Calculations on BaMg2SnGe (space group P4/nmm) (wavelength: 633, thickness: 10) with r²SCAN+rVV10 yield a yellowness b* of -6, a chroma C* of 6, a share of sunlight that a flat surface absorbs of 49 %, a transmittance of daylight through a film 10 nm thick of 23 %, a width of the hyperbolic range of photon energy of 0.87 eV and a contrast of the reflectance between polarisations at 633 nm of 13 points.
Calculations on LiHSe (space group R3m) with PBE yield a formation energy of -0.59 eV/atom.
Calculations on MgZrSi (space group Pnma) (wavelength: 633, thickness: 10) with PBEsol, for the best-conducting or the mean polarisation yield an energy of the lowest plasmon for the best-conducting or the mean polarisation of 15.82 eV.
Calculations on BP (space group R3m) with r2SCAN yield a hole mass in the heaviest direction of 0.62 mₑ, a holes' distance to the next band at their edge of 0.00 eV and a complexity factor of the electrons of 10.8.